Calculated properties

Crystal & Symmetry & System & Method & Remark & Smallest-magnitude principal value of the ⁹¹Zr hyperfine tensor [MHz] & ⁹¹Zr principal hyperfine coupling constant of intermediate magnitude [MHz] & ⁹¹Zr principal hyperfine coupling constant of largest magnitude [MHz] \\
\hline
m-ZrO₂ & - & Nᵢ, charge -2, spin 1/2, about C1 symmetry, nucleus: Zr with 7 O at 2.08 to 2.40 Å and 1 N at 2.12 Å, 2.12 Å from the atom with the most spin & HSE06 hybrid DFT & this charge is never the stable one; the isotropic part is numerically unsure by about 3 MHz; the isotropic part lacks core polarization & 12.6 & 13.0 & 13.6 \\
ZrSiO4 & I41/amd & vacancy of Zr, charge -3, spin 1/2, about Cs symmetry, nucleus: Zr with 8 O at 2.13 to 2.28 Å, 4.59 Å from the atom with the most spin & HSE06 hybrid DFT & this charge is never the stable one; the state is in doubt; the isotropic part is numerically unsure by about 3 MHz; the isotropic part lacks core polarization & 0.85 & 0.90 & 0.95 \\
HfZrO4 & Pc & Al on Zr's site, polar orthorhombic phase, Hf and Zr in alternate (001) planes, charge 0, spin 1/2, about C1 symmetry, nucleus: Zr with 7 O at 2.03 to 2.31 Å, 4.79 Å from the atom with the most spin & HSE06 hybrid DFT & a lower, rearranged state exists; the isotropic part is numerically unsure by about 3 MHz; the isotropic part lacks core polarization & -1.58 & -1.63 & -3.50 \\